Calculated properties

| Compound | Symmetry | Case | experimental value | Method | Remark | Result |
|---|---|---|---|---|---|---|
| ordered Ga<sub>0.75</sub>Al<sub>0.25</sub>Se<sub>0.5</sub>S<sub>0.5</sub> | P3m1 | uniaxial strain ∥ [1-100]: +2.4% | - | HSEsol | - | computed direct band gap 2.217 eV |
| YGaCl<sub>6</sub> | R-3 | - | - | hybrid DFT (HSE06) | - | computed direct band gap 4.602 eV; VRH shear modulus G 18.89 GPa; Young's modulus (Voigt–Reuss–Hill average) 44.94 GPa; second-order elastic constant C<sub>11</sub> 42.98 GPa; second-order elastic constant C<sub>12</sub> 2.63 GPa; second-order elastic constant C<sub>13</sub> 19.68 GPa |
| Na<sub>2</sub>SnBrI<sub>3</sub> | I4mm | under 3 GPa pressure | - | r2SCANh | - | computed direct band gap 1.101 eV |
| CsH3Cd2S2O10 | C2/m | - | - | r2SCANh | - | computed direct band gap 4.981 eV |
| C<sub>6</sub>H<sub>14</sub>S<sub>5</sub> | C2 | under 3 GPa pressure | - | DFT (LDA) | - | computed direct band gap 3.761 eV |
| Sc<sub>2</sub>NbSbO<sub>8</sub> | Cmmm | - | - | hybrid DFT (HSE06) | - | computed direct band gap 3.048 eV |
| ordered Ba<sub>0.5</sub>Sr<sub>0.5</sub>In<sub>2</sub>O<sub>4</sub> | Pm | - | - | DD-RSH-CAM | - | computed direct band gap 4.850 eV |
| CsK<sub>2</sub>I<sub>3</sub> | P-3m1 | - | - | hybrid DFT (HSE06) | - | computed direct band gap 4.804 eV; VRH shear modulus G 5.25 GPa; Young's modulus (Voigt–Reuss–Hill average) 13.42 GPa; second-order elastic constant C<sub>11</sub> 16.39 GPa; second-order elastic constant C<sub>12</sub> 5.67 GPa; second-order elastic constant C<sub>13</sub> 7.93 GPa |
| Tl<sub>3</sub>PoF | Pm-3m | - | - | hybrid DFT (HSE06) | doubtful: the gap is so narrow that the bands may be crossed or inverted | computed direct band gap 0.884 eV |
| alpha-cristobalite GeO<sub>2</sub> | - | +2% uniaxial deformation along [100], cell otherwise fixed | unstrained GeO2 (rutile, P42/mnm): optical gap 5.35 eV (direct-allowed transition) | SCAN+rVV10 | - | computed direct band gap 4.026 eV |
| Ti4PtS10 | C2/m | - | - | optB88-vdW | - | computed direct band gap 0.300 eV |
| YLuTi<sub>2</sub>O<sub>7</sub> | C2 | - | - | DFT (r2SCAN) | - | computed direct band gap 4.315 eV |
| Pb<sub>2</sub>In<sub>2</sub>S<sub>3</sub>Po<sub>2</sub> | P-3m1 | - | - | HISS | - | computed direct band gap 0.409 eV |
| BaMgAg<sub>2</sub>Ta<sub>2</sub>O<sub>8</sub> | P-3 | - | - | DFT (r2SCAN) | - | computed direct band gap 3.110 eV |
| B<sub>3</sub>Sb<sub>2</sub>As | P3m1 | - | - | rSCAN | - | computed direct band gap 1.236 eV |
| LiNbS2 | P-6m2 | - | - | MS2 | - | computed direct band gap 1.333 eV |
| HfTi<sub>2</sub>Fe<sub>3</sub>Co<sub>3</sub>Ga<sub>3</sub> | Imm2 | - | - | hybrid DFT (HSE06) | - | computed direct band gap 1.002 eV |
| Li2Ta2SeTe3 | P3m1 | at 2 GPa | - | hybrid DFT (HSE06) | - | computed direct band gap 1.156 eV; harmonic average of the effective mass of holes over crystal directions 0.649 mₑ |
| CdBr<sub>2</sub> | - | free-standing 2D crystal | - | BLYP | - | computed direct band gap 2.948 eV |
| NiZnC<sub>6</sub>N<sub>6</sub> | Fm-3m | - | - | DFT (PBEsol) | - | computed direct band gap 3.271 eV |
| ordered Sc<sub>0.5</sub>Ga<sub>0.5</sub>N | P3m1 | under 3 GPa pressure | - | GW (G₀W₀@PBE) | - | computed direct band gap 3.288 eV |
| Cs2BaCd2Se4 | C2/m | - | - | B3LYP | - | computed direct band gap 2.761 eV |
| ZrSn<sub>2</sub>S<sub>4</sub>Se<sub>2</sub> | Cm | uniaxial strain ∥ [010]: +2.4% | - | HSE06+D3 | - | computed direct band gap 1.761 eV; strain-induced change in total energy 5.066 meV atom⁻¹; σ (uniaxial, tension positive) 2.582 GPa |
| Xe | Fm-3m | - | Xe (solid, Fm-3m): band gap 9.33 eV | rVV10 | - | computed direct band gap 5.727 eV |
| Li<sub>8</sub>SnPbO<sub>8</sub> | Amm2 | - | - | GW (G₀W₀@r2SCAN) | - | computed direct band gap 4.136 eV |
| Li<sub>3</sub>BiO<sub>4</sub> | I-43m | - | - | evGW0@r2SCAN | - | computed direct band gap 3.712 eV |
| SeO<sub>2</sub> | Pmc2<sub>1</sub> | under 4 GPa pressure | - | GLLB-SC | - | computed direct band gap 6.417 eV |
| ordered Mg<sub>0.5</sub>Cd<sub>0.5</sub>CN<sub>2</sub> | R-3m | - | - | evGW0@r2SCAN | - | computed direct band gap 5.236 eV |
| CdPb<sub>3</sub>Se<sub>2</sub>Te<sub>2</sub> | R3m | cell parameters taken from MgPb<sub>3</sub>Se<sub>2</sub>Te<sub>2</sub> | - | DFT (r2SCAN) | - | computed direct band gap 1.007 eV |
| InGa<sub>3</sub>Al<sub>2</sub>N<sub>6</sub> | C222 | -1% equibiaxial strain in (001) | - | hybrid DFT (HSE06) | - | computed direct band gap 3.077 eV |
| Bi<sub>2</sub>SO<sub>5</sub> | P1 | - | - | mBJ | - | computed direct band gap 3.944 eV |
| Pb2GeCl6 | C2/m | on the lattice of Pb2GeBr6 | - | DD-RSH-CAM | - | computed direct band gap 4.989 eV |